First-principles data

Fr2Rb6TeSe3 in #42 was studied in r²SCAN, where its hole effective mass (harmonic mean over directions) equals 1.954 m₀, its Γ-point frequency of the computational cell's topmost phonon branch equals 101.7 cm⁻¹ and its formation energy referenced to the P-4m2 phases of FrRb3Te2 and FrRb3Se2 equals 4.742 meV atom⁻¹.
Within r²SCAN, BaSnN2 in #122 is found to have a hole effective mass (harmonic mean over directions) of 1.354 m₀.